Computed values

Task: estimate the DFT-r2SCAN result for Pd8AgBi2 (Immm).
Answer: Vzz at the Ag nucleus -0.86 ×10²¹ V/m², asymmetry parameter η of the Ag EFG tensor 0.32, Vzz at the Bi nucleus -14.4 ×10²¹ V/m², asymmetry parameter η of the Bi EFG tensor 0.42, magnitude of CQ(Bi) 147 MHz and highest pure quadrupole resonance frequency of bismuth 24.1 MHz